MACE-MPA-0 (machine-learned potential) gives MgZnSnGeO6 (R3) an energy of mixing ΔE_mix (reference states: MgZnSn2O6 and MgZnGe2O6, both in space group R3) of 19.33 meV atom⁻¹.